DFT results

Q: What does DFT-LDA give for the tetragonal (P42/nmc) phase of ZrO2 doped with Gd on 12.5% of cation sites, with 3.12% of the O sites vacant for charge compensation (epitaxially strained to the (001) plane of the polar phase at -2% biaxial strain, in its own lowest-energy orientation, single Zr28Gd4O62 SQS) (remark: not checked against measurements)?
A: The average ion-clamped dielectric constant ε_∞ is 5.44.

Task: estimate the DFT (PBEsol) result for the tetragonal (P42/nmc) phase of HfO2 doped with Ca on 3.12% of cation sites, with 1.56% of the O sites vacant for charge compensation (epitaxially strained to the (111) plane of the polar phase at +1% biaxial strain, in its own lowest-energy orientation, single Hf31CaO63 SQS) (remark: not checked against measurements; the tetragonal cell is distorted, and is tetragonal only on average).
Answer: average ion-clamped dielectric constant ε_∞ 5.06

Task: estimate the r2SCAN+rVV10 result for polar orthorhombic (Pca21) ZrO2 with Ge on 6.25% of the cation sites (stress-free, one quasi-random Zr30Ge2O64 cell) (remark: not checked against measurements).
Answer: average ion-clamped dielectric constant ε_∞ 4.99

Task: estimate the DFT (PBEsol) result for (Gd, Nb) co-doped monoclinic ZrO2 (P21/c) with 3.12% Gd and 3.12% Nb on the cation sites (cell and ions relaxed to zero stress, single Zr30GdNbO64 SQS cell) (remark: not checked against measurements).
Answer: average ion-clamped dielectric constant ε_∞ 5.34

Task: estimate the DFT (PBEsol) result for monoclinic Hf0.5Zr0.5O2 of space group P21/c doped with Y (6.25% of cation sites) and Ti (3.12% of cation sites), compensated by vacancies on 1.56% of O sites (cell and ions relaxed to zero stress, single Zr15Hf14Y2TiO63 SQS cell) (remark: not checked against measurements).
Answer: average ion-clamped dielectric constant ε_∞ 5.09

Task: estimate the DFT (PBEsol) result for Pca2_1 Hf0.5Zr0.5O2:(Ga,Sc) with 6.25% Ga and 6.25% Sc on the cation sublattice and 3.12% charge-compensating V_O on the O sublattice (cell and ions relaxed to zero stress, single Hf14Zr14Ga2Sc2O62 SQS cell) (remark: not checked against measurements; a more distorted form of the stress-free polar phase is lower).
Answer: average ion-clamped dielectric constant ε_∞ 5.20

Q: What does r2SCAN meta-GGA give for polar orthorhombic (Pca21) Hf0.5Zr0.5O2 with Cd on 9.38% of the cation sites and compensating vacancies on 4.69% of the O sites (stress-free, one quasi-random Zr15Hf14Cd3O61 cell) (remark: not checked against measurements; the polar phase is strongly distorted; a more distorted form of the stress-free polar phase is lower)?
A: The average ion-clamped dielectric constant ε_∞ is 4.77.

Q: What does DFT-LDA give for tetragonal (P42/nmc) ZrO2 with Nd on 6.25% of the cation sites and compensating vacancies on 1.56% of the O sites (clamped to the polar phase's (111) plane at 0% biaxial strain, in its own lowest orientation, one quasi-random Zr30Nd2O63 cell) (remark: not checked against measurements)?
A: The average ion-clamped dielectric constant ε_∞ is 5.52.

Q: What does HSE06 hybrid DFT give for the tetragonal (P42/nmc) phase of HfO2 doped with Nd on 6.25% of cation sites, with 1.56% of the O sites vacant for charge compensation (cell and ions relaxed to zero stress, single Hf30Nd2O63 SQS cell) (remark: not checked against measurements; the tetragonal cell is distorted, and is tetragonal only on average)?
A: The average ion-clamped dielectric constant ε_∞ is 4.41.

Task: estimate the r2SCAN+rVV10 result for Mg-doped monoclinic Hf0.5Zr0.5O2 (P21/c) with Mg on 6.25% of cation sites and charge-compensating vacancies on 3.12% of O sites (cell and ions relaxed to zero stress, single Hf15Zr15Mg2O62 SQS cell) (remark: not checked against measurements).
Answer: average ion-clamped dielectric constant ε_∞ 4.58

Q: What does DFT (PBEsol) give for Si-doped tetragonal HfO2 (P42/nmc) with 6.25% of the cation sites substituted (epitaxially strained to the (111) plane of the polar phase at +1% biaxial strain, in its own lowest-energy orientation, single Hf30Si2O64 SQS) (remark: not checked against measurements; the tetragonal cell is distorted, and is tetragonal only on average)?
A: The average ion-clamped dielectric constant ε_∞ is 5.01.

Q: What does r2SCAN meta-GGA give for polar orthorhombic ZrO2 (space group 29) with a cation-site Te fraction of 3.12% (cell and ions relaxed to zero stress, single Zr31TeO64 SQS cell) (remark: not checked against measurements)?
A: The average ion-clamped dielectric constant ε_∞ is 5.10.